Computed values

## hydroxylated α-quartz SiO2(0001) (9.7 geminal silanols/nm²), etch step (*O)2Si(OH)2 + HCOOH(g) → (*O)Si(OCHO)(OH)2 + *OH (HCOOH breaking the Si-O back bond), 1.44 nm² surface cell
r²SCAN+rVV10 results
remark: charges from the smooth valence density
total Bader charge of the gas-derived atoms at the transition state: -0.11 e
net charge of the gas-derived atoms from Bader analysis of the adsorbed product state: -0.12 e

## Ni in Fm-3m, Ga on Ni's site
GGA-PBEsol results
local magnetic moment on the solute atom: 0.0 Bohr magnetons
total magnetization change on defect formation: -2.4 Bohr magnetons

## the gas-phase reaction Mo(NtBu)2(NH2)2 → Mo(NtBu)2(NH2) + NH2
r²SCAN-D4//PBE0-D3(BJ) results
remark: not checked against measurements
bond dissociation enthalpy, ΔH_298: 347.3 kJ/mol

## gas-phase conversion of Ru(dmbd)(CO)2 into RuH(dmbd)(NH2)(CO)2 through oxidative addition of NH3, dmbd: 2,3-dimethylbutadiene
transition-state theory with Eckart tunneling on PBE0-D3(BJ)//ωB97X-D3(BJ) results
remark: the same calculation in ωB97M-V missed its lab check on rates; may be far slower at low pressure
common logarithm of the high-pressure limiting rate coefficient in cm³ molecule⁻¹ s⁻¹ at 100 °C: -25.1
common logarithm of the high-pressure limiting rate coefficient in cm³ molecule⁻¹ s⁻¹ at 200 °C: -22.8
common logarithm of the high-pressure limiting rate coefficient in cm³ molecule⁻¹ s⁻¹ at 300 °C: -21.2
common logarithm of the high-pressure limiting rate coefficient in cm³ molecule⁻¹ s⁻¹ at 400 °C: -20.0